DFT results

## Pd₂Ga (Pnma), r2SCAN structure, axes b < a < c
r2SCAN meta-GGA results
mean Fermi velocity vF: 6.22 ×10⁵ m/s

## the gas-phase reaction CH3NCO → CH3 + NCO
rev-vdW-DF2//PBE0-D3(BJ) results
remark: not checked against measurements
enthalpy of reaction at 298 K: 384.3 kJ/mol

## Si–Si bond scission in SiH₃-SiH₃ (Si cluster model) by aqueous NH₂O⁻, 3 further explicit waters, etchant at 1 mol/L
LC-ωPBE-D3(BJ)/SMD//B3LYP-D4 results
remark: this method missed its lab check
free energy of the pre-reaction complex with respect to the isolated reactants at 25 °C: 24.1 kJ/mol
G(product complex) − G(separated reactants) at 25 °C: -66.4 kJ/mol

## gaseous VO(OMe)3, name: trimethoxooxovanadium
binary-encounter-Bethe (BEB) theory on Hartree-Fock orbitals with an ωB97M-V threshold results
remark: not checked against measurements; Hartree-Fock's electronic state may differ from DFT's
electron-impact total ionization cross section (TICS) at 100 eV: 16.4 Å²
electron-impact total ionization cross section (TICS) at 200 eV: 14.0 Å²
electron-impact total ionization cross section (TICS) at 500 eV: 8.68 Å²
electron-impact total ionization cross section (TICS) at 1000 eV: 5.38 Å²

## gas-phase DEA pathway from C₄H₂ to the fragment anion CH⁻ and its neutral counterpart CHCC, parent molecule: butadiyne
CCSD(T)//ωB97X-D3(BJ) results
remark: not checked against measurements
thermochemical threshold Eth(0 K): 7.53 eV

## the gas-phase dissociation Mo(EtCp)2H2 → Mo(EtCp)2H + H
PBE0-D3(BJ)//ωB97X-D3(BJ) results
remark: not checked against measurements
BDE(0 K): 2.69 eV

## amorphous In-Ga-Zn-O (In:Ga:Zn = 2:1:1), O atom (bonded to 2 In and 1 Ga at 1.87 to 2.21 Å), defect-free, quenched sample 7
r2SCAN with semicore states results
remark: such values missed their lab check; a learned potential made the glass
¹⁷O C_Q: 6.00 MHz

## amorphous In-Ga-Zn-O (In:Ga:Zn = 2:1:3), Zn atom (neighbours O at 1.85, 1.93 and 1.99 Å; nearest metal Zn at 2.96 Å; 1.96 Å from the defect) at an O vacancy (charge +1; the missing O was bonded to 1 Ga and 2 Zn; nearest metals Ga at 1.7 Å, Zn at 2.0 Å, Zn at 2.1 Å, Zn at 3.0 Å and Ga at 3.5 Å)
r2SCAN meta-GGA results
remark: not checked against measurements; a learned potential made the glass; the isotropic part lacks core polarization; this form is never the stable one in HSE06
isotropic HFCC of ⁶⁷Zn: 39.3 MHz
smallest-magnitude ⁶⁷Zn A-tensor principal component: 34.7 MHz
principal ⁶⁷Zn HFCC (middle in magnitude): 36.8 MHz
largest-magnitude principal value of the ⁶⁷Zn hyperfine tensor: 46.5 MHz

## amorphous In-Ga-Zn-O (In:Ga:Zn = 3:1:1), Zn atom (bonded to 4 O; 2.56 Å from the defect) at an O vacancy holding two H (charge +2; as one H on metal and a hydroxyl; the missing O was bonded to 1 In and 3 Zn; nearest metals In at 2.0 Å, Zn at 2.1 Å, Zn at 2.3 Å, Zn at 2.8 Å and Zn at 3.1 Å)
r2SCAN meta-GGA results
remark: such values missed their lab check; a learned potential made the glass
⁶⁷Zn C_Q: 8.4 MHz
quadrupolar asymmetry parameter ηQ: 0.45

## amorphous Ga-Zn oxide (Ga:Zn = 2:1), O vacancy (charge +1; the missing O was bonded to 2 Ga and 1 Zn; nearest metals Zn at 1.9 Å, Ga at 2.1 Å, Ga at 2.3 Å, Ga at 3.5 Å and Zn at 3.8 Å)
r2SCAN meta-GGA results
remark: not checked against measurements; a learned potential made the glass; this form is never the stable one in HSE06
standard deviation of the complete electron paramagnetic resonance line shape from hyperfine coupling to indium, gallium and hydrogen nuclei: 59.4 mT
residual In, Ga and H hyperfine-induced ESR width without the dominant nucleus (SD of the full spectrum about its centre): 2.8 mT
fractional spin participation ratio in a supercell of approximately 170 atoms: 0.042

## gaseous TiCp2, name: bis(cyclopentadienyl)titanium
ωB97X-D3(BJ) results
minimum Ti–C distance between central atom and ligand: 2.330 angstrom
maximum centre-to-ligand Ti–C distance: 2.391 angstrom
∠(Cp_cent–Ti–Cp_cent): 180 deg

## amorphous TiO2 with 4.1 OH per nm², tetrakis(dimethylamido)titanium adsorbed on a full inhibitor layer of aniline (bound by aniline + OH* → C6H6N* + H2O; 2.7 per nm²), less one molecule per cell,, 1.46 nm² cell, gas at 10 Pa
transition-state theory on optB88-vdW//r2SCAN+rVV10 results
remark: not checked against measurements; one patch of a glass that a learned potential made; with estimated vibrations
log₁₀ of the equilibrium fractional surface coverage of the undissociated molecule at 250 °C, reactions excluded: -0.9

## pristine iridium (111) substrate, Mo atom (bonded to 6 F, and to Ir of the surface) of intact adsorbed MoF6, coverage 0.98 per nm²
r2SCAN on r2SCAN+rVV10 geometries results
remark: partly dissociated, with a bond stretched by over 18%
Bader charge on Mo in the ground state: 2.60 e
Bader charge on Mo in the core-hole state, including the charge of the hole: 2.17 e
Bader electron gain ΔN of the adsorbate in response to core ionization (overestimates the transferred charge): 1.19

## pristine monoclinic HfO₂(1̄11) slab after swapping 5.3 O atoms per nm² for 2 Br atoms each, reaction O(surface) + 2 HBr(g) → 2 Br(surface) + H2O(g), 1.31 nm² cell
RPBE//r2SCAN+rVV10 results
remark: not checked against measurements; a rebuilt layer, which a real surface needn't reach
coverage-averaged reaction energy, 0 → this coverage: -0.20 eV
mean ΔE_rxn from 3.1 nm⁻² up to this coverage: 0.41 eV

## bare GaSb(110)
r2SCAN+rVV10 results
remark: a thin slab's edges, which may be those of its other face
valence band edge energy on the absolute vacuum scale: -4.71 eV
CBM vs. vacuum: -4.04 eV

## amorphous InGaZnO4, Zn atom (bonded to 4 O; to 5 O without the defect; 2.56 Å from the defect) at an O vacancy holding one H (charge -1; as H on metal; the missing O was bonded to 1 In and 3 Zn; nearest metals Zn at 1.7 Å, Zn at 1.9 Å, Zn at 2.6 Å, In at 3.1 Å and Ga at 3.3 Å)
LAK on r2SCAN geometries results
remark: such values missed their lab check; a learned potential made the glass; metals trap two of the electrons, and in HSE06 such forms are almost never as stable as charge +1; the sign means little, as η is near 1
⁶⁷Zn C_Q: -23.8 MHz